We ran r²SCAN on molybdenum on the lanthanum site (Mo_La) in A-type La2O3 and found that its d_min(Mo–O), q = +3 is 1.79 angstrom, its Mo dopant offset from the lattice site at q = +3 is 0.43 angstrom, its d_min(Mo–O), q = +2 is 1.78 angstrom, its Mo dopant offset from the lattice site at q = +2 is 0.40 angstrom, its d_min(Mo–O), q = +1 is 1.96 angstrom and its Mo dopant offset from the lattice site at q = +1 is 0.39 angstrom. When Mo on Mg's site in MgAl2O4 spinel (space group Fd-3m) is calculated with HSE, the d_min(Mo–O), q = -2 is 1.98 angstrom and the Mo dopant offset from the lattice site at q = -2 is 0.48 angstrom. We ran r²SCAN on a molybdenum interstitial (Mo_i) in ZnO (remark: this charge state isn't settled) and found that its d_min(Mo–O), q = +3 is 2.07 angstrom and its d_min(Mo–O), q = +2 is 1.91 angstrom. When interstitial Mo in alpha-Ga2O3 (space group R-3c) is calculated with r²SCAN (remark: the guest may have taken a host atom's site), the d_min(Mo–O), q = +6 is 1.76 angstrom, the d_min(Mo–O), q = +5 is 1.81 angstrom, the d_min(Mo–O), q = +4 is 1.90 angstrom and the d_min(Mo–O), q = +3 is 2.04 angstrom. We ran DD-RSH-CAM on molybdenum on the zirconium site (Mo_Zr) in tetragonal ZrO2 and found that its d_min(Mo–O), q = +2 is 1.78 angstrom, its Mo dopant offset from the lattice site at q = +2 is 0.00 angstrom, its d_min(Mo–O), q = +1 is 1.86 angstrom, its Mo dopant offset from the lattice site at q = +1 is 0.00 angstrom, its d_min(Mo–O), q = 0 is 1.99 angstrom and its Mo dopant offset from the lattice site at q = 0 is 0.01 angstrom. We ran DD-RSH-CAM on a molybdenum interstitial (Mo_i) in Y3Al5O12 garnet and found that its d_min(Mo–O), q = +6 is 1.75 angstrom, its d_min(Mo–O), q = +5 is 1.75 angstrom, its d_min(Mo–O), q = +4 is 1.86 angstrom, its d_min(Mo–O), q = +3 is 2.00 angstrom, its d_min(Mo–O), q = +2 is 2.00 angstrom and its d_min(Mo–O), q = +1 is 2.10 angstrom. We ran r²SCAN on Mo on Ce's site in ceria (CeO2) (space group Fm-3m) (remark: this charge state isn't settled) and found that its d_min(Mo–O), q = +3 is 1.81 angstrom and its Mo dopant offset from the lattice site at q = +3 is 0.09 angstrom. We ran r²SCAN on interstitial Mo in anatase TiO2 (space group I41/amd) and found that its d_min(Mo–O), q = +6 is 1.77 angstrom, its d_min(Mo–O), q = +5 is 1.76 angstrom and its d_min(Mo–O), q = +3 is 1.90 angstrom. We ran r²SCAN on molybdenum on the titanium site (Mo_Ti) in cubic SrTiO3 and found that its d_min(Mo–O), q = +1 is 1.89 angstrom, its Mo dopant offset from the lattice site at q = +1 is 0.00 angstrom, its d_min(Mo–O), q = 0 is 1.96 angstrom, its Mo dopant offset from the lattice site at q = 0 is 0.00 angstrom, its d_min(Mo–O), q = -1 is 2.00 angstrom and its Mo dopant offset from the lattice site at q = -1 is 0.00 angstrom. We ran HSE on a molybdenum interstitial (Mo_i) in Pb2ZrTiO6 (space group R3m) (remark: this charge state isn't settled) and found that its d_min(Mo–O), q = -1 is 2.14 angstrom and its d_min(Mo–O), q = -2 is 2.17 angstrom. We ran r2SCAN+rVV10 on a molybdenum interstitial (Mo_i) in α-SnO (space group P4/nmm) and found that its d_min(Mo–O), q = 0 is 2.05 angstrom. When molybdenum on the yttrium site (Mo_Y) in rhombohedral YOF is calculated with DD-RSH-CAM, the d_min(Mo–O), q = 0 is 2.06 angstrom, the Mo dopant offset from the lattice site at q = 0 is 0.20 angstrom, the d_min(Mo–O), q = -1 is 2.06 angstrom, the Mo dopant offset from the lattice site at q = -1 is 0.73 angstrom, the d_min(Mo–O), q = -2 is 2.07 angstrom and the Mo dopant offset from the lattice site at q = -2 is 0.94 angstrom. When a molybdenum interstitial (Mo_i) in wurtzite BeO (space group P63mc) is calculated with r²SCAN (remark: the guest may have taken a host atom's site), the d_min(Mo–O), q = +5 is 1.71 angstrom and the d_min(Mo–O), q = +4 is 1.84 angstrom. When a molybdenum interstitial (Mo_i) in trigonal LiNbO3 is calculated with DD-RSH-CAM (remark: the guest may have taken a host atom's site), the d_min(Mo–O), q = +6 is 1.79 angstrom, the d_min(Mo–O), q = +5 is 1.79 angstrom, the d_min(Mo–O), q = +4 is 1.94 angstrom and the d_min(Mo–O), q = +3 is 2.09 angstrom. When interstitial Mo in HfO2 (space group P42/nmc) is calculated with r²SCAN (remark: this charge state isn't settled), the d_min(Mo–O), q = 0 is 2.11 angstrom. We ran HSE on Mo on Ta's site in B-Ta2O5 (space group C2/c) and found that its d_min(Mo–O), q = -2 is 1.99 angstrom, its Mo dopant offset from the lattice site at q = -2 is 0.12 angstrom, its d_min(Mo–O), q = -3 is 2.01 angstrom and its Mo dopant offset from the lattice site at q = -3 is 0.28 angstrom. We ran r²SCAN on molybdenum on the hafnium site (Mo_Hf) in zircon-type HfSiO4 and found that its d_min(Mo–O), q = +1 is 2.07 angstrom, its Mo dopant offset from the lattice site at q = +1 is 0.00 angstrom, its d_min(Mo–O), q = 0 is 2.05 angstrom, its Mo dopant offset from the lattice site at q = 0 is 0.18 angstrom, its d_min(Mo–O), q = -1 is 2.11 angstrom and its Mo dopant offset from the lattice site at q = -1 is 0.32 angstrom.